According to HSE06+BSE, rhombohedral TlLaIn2Cl6 (space group No. 146) (remark: doubtful) has a median energy of the optical transitions of 5.682 eV.

According to GGA-PBEsol, rhombohedral ordered Ba0.25Ca0.75Al2 (space group No. 160) has a density of states within about 0.4 eV of the Fermi level of 0.516 states/eV per atom.

According to HSE, the (100) facet of monoclinic barium titanate (BaTiO3) (space group No. 12) (12.9 Å film) has an ionization energy of 5.98 eV.

At the GGA-PBEsol level, V3CrMn (space group Cmcm) shows a density of states within about 0.2 eV of the Fermi level of 0.638 states/eV per atom, a shear modulus (Hill average) of 90.41 GPa, a Young's modulus (Hill average) of 241.0 GPa, a Poisson's ratio (Hill average) of 0.333, a longitudinal speed of sound in a polycrystal of 7.048 km/s and a transverse speed of sound in a polycrystal of 3.529 km/s.